First-principles data

InGaZnO4 (amorphous, low density, 5.24 g/cm³), O atom (bonded to 2 In and 1 Zn; 3.21 Å from the defect) at interstitial H (charge +1; as a hydroxyl; nearest metals Zn at 2.7 Å, Zn at 2.7 Å, Zn at 2.7 Å, Zn at 3.5 Å and In at 3.8 Å) / HSE06 on r2SCAN geometries (remark: such values missed their lab check; a learned potential made the glass; the sign means little, as η is near 1) / ¹⁷O NMR quadrupolar coupling parameter C_Q -4.92 MHz